Calculated properties

| crystal | space group | system | theory | remark | surface energy σ [J/m^2] |
|---|---|---|---|---|---|
| (110)-oriented AlCrMnTi surface | F-43m | 4.2 Å film | DFT-PBEsol | - | 2.4 |
| (10-11)-oriented AlFe3Ge surface | R-3m | 16.8 Å film | MACE-MPA-0 (machine-learned potential) | - | 1.6 |
| (001)-oriented AlSe2Y3 surface | Immm | 19.0 Å film | r2SCAN+rVV10 | doubtful: it includes the strain energy of another functional's geometry | 1.2 |
| (100)-oriented BaCa2OSb2Sr surface | I4mm | 9.6 Å film | DFT-r2SCAN | - | 0.9 |
| (100)-oriented CuGaIrZn surface | I-4m2 | 5.7 Å film | DFT-PBEsol | - | 1.7 |
| (010)-oriented Ba3Ge2In4 surface | C2/m | 7.1 Å film | DFT-HSE06 | doubtful: it includes the strain energy of another functional's geometry | 0.7 |
| (110)-oriented AgCuHf2 surface | P4mm | 11.7 Å film | DFT-HSE06 | doubtful: it includes the strain energy of another functional's geometry | 1.8 |
| (100)-oriented AlO6TaZr surface | P4_2nm | 7.0 Å film | DFT (LDA) | doubtful: it includes the strain energy of another functional's geometry | 1.7 |
| (010)-oriented Ag4AuIn surface | Cmmm | 12.5 Å film | DFT-PBEsol | - | 1.2 |
| (001)-oriented Al3LaO6 surface | C2/c | 5.4 Å film | DFT-HSE06 | - | 1.2 |
| (110)-oriented CaO8V3 surface | C2/m | 9.3 Å film | r2SCAN+rVV10 | - | 1.2 |
| (11-20)-oriented MoP4Ta2W surface | P-6m2 | 6.5 Å film | DFT-r2SCAN | - | 2.5 |
| (010)-oriented Au5Ta surface | Amm2 | 4.2 Å film | DFT (LDA) | doubtful: it includes the strain energy of another functional's geometry | 2.0 |
| (010)-oriented CsFH2Na2 surface | Immm | 11.5 Å film | DFT-r2SCAN | - | 0.2 |
| (010)-oriented GaPtSc surface | Pnma | 6.5 Å film | HISS+SOC | doubtful: it includes the strain energy of another functional's geometry | 1.8 |
| CdHg2Te3 | I-4m2 | (100) surface, 4.6 Å film | DFT-r2SCAN | - | 0.2 |
| (11-20)-oriented Ir2Sn2Zn surface | P-3m1 | 8.7 Å film | r2SCAN+rVV10 | - | 1.5 |
| (11-20)-oriented Ag3Te surface | P6_3/mmc | 9.2 Å film | AM05 | doubtful: it includes the strain energy of another functional's geometry | 0.5 |
| (110)-oriented AgPd2Zr surface | P4/mmm | 4.8 Å film | DFT-r2SCAN | - | 1.3 |
| (11-20)-oriented BaPdZn2 surface | R3m | 8.8 Å film | DFT-HSE06 | doubtful: it includes the strain energy of another functional's geometry | 0.7 |
| (10-10)-oriented Au2GaMg surface | P6_3/mmc | 11.4 Å film | DFT (LDA) | doubtful: it includes the strain energy of another functional's geometry | 1.7 |
| Sc6CN2 | C2/m | (100) surface, 6.9 Å film | HSEsol | doubtful: it includes the strain energy of another functional's geometry | 1.4 |
| ZrRhGe | Pnma | (010) surface, 6.0 Å film | DFT-PBEsol | doubtful: the cells may differ in a second way, such as a distortion that only some of them made, so their differences needn't come from the stated change | 2.2 |
| (110)-oriented Pb4Se5Sn surface | C2/m | 8.1 Å film | r2SCAN+SOC | doubtful: it includes the strain energy of another functional's geometry | 0.3 |